RPA, on RPBE's structures predicts that the (001) surface of ZrAs₂ (zirconium diarsenide) (P4/nmm) (sites: 2) has an adsorption energy of CO in the RPA of -0.41 eV.
r2SCAN gives the (001) surface of Sr₃Mg₃Al₈ (Immm) a surface energy of 0.83 J/m².
r2SCAN predicts that GeS (Pmc21) has a bulk modulus of 18 GPa. In experiments on GeS (alpha-SnS type, Pnma), the bulk modulus is 40.7 GPa.
an optimally tuned hybrid (PBE-based) gives KLiAgSbSe₄ (I4̄) a tuned share of exact exchange at short range of 32.8 % and a spread of the Wannier function that it's tuned on of 2.27 Å².